According to r²SCAN, Ca4PtAu intermetallic (C2/c) has a density of states at the Fermi level with spin-orbit coupling of 0.57 per eV per atom.